Simulation summary

Compound	Space group	System	Method	d_max from Re to its first coordination shell [Å]	Mean ε_trans [%]
Re3Ru	Imm2	-2.4% uniaxial strain along [001]	r2SCAN	2.764	0.680